| compound | symmetry | case | theory | remark | conduction-band effective mass [m0] | experimental value |
|---|---|---|---|---|---|---|
| gallium orthovanadate | Cmmm, no. 65 | - | DFT (PBEsol) | - | 0.70 | - |
| HfIn2MgO6 | P-3m1, no. 164 | +2.25% uniaxial deformation along [11-20], cell otherwise fixed | r²SCAN+D3(BJ)-ATM | - | 0.33 | - |
| AlGa2In2As5 | C2, no. 5 | - | DFT (PBEsol) | doubtful: the gap is so narrow that the bands may be inverted | 0.02 | - |
| AgFeHf2O6 | R3 | - | DFT (PBE) | doubtful | 3.60 | - |
| CsCNS | Pnma, no. 62 | under biaxial strain of +1% in the (001) plane, other dimensions fixed | PBE+D3(BJ) | - | 0.90 | - |
| AlGa2NP2 | Imm2, no. 44 | - | DFT (PBE) | - | 0.10 | - |
| 4H-germanium carbide | P6_3mc, no. 186 | biaxial ε_∥ = +1%, (0001) plane | SCAN | - | 0.34 | - |
| AlInO3 | R3c | - | DFT (PBE) | - | 0.27 | - |
| Cd3BeS2Se2 | P3m1, no. 156 | biaxial ε_∥ = +0.5%, (11-20) plane | DFT (PBE) | - | 0.13 | - |
| LiMoCs2F6 | Fm-3m, no. 225 | - | DFT (PBE) | doubtful | 7.60 | - |
| wurtzite GaP | P63mc | - | DFT (PBE) | - | 0.18 | GaP (F-43m): electron mass 0.25 m_e (n-type, cyclotron mass, B along [100], pulsed-field cyclotron resonance) |
| TiSiC2 | P3m1, no. 156 | 38% unlike-species pairs, P3m1 ordering | DFT (PBEsol) | - | 1.03 | - |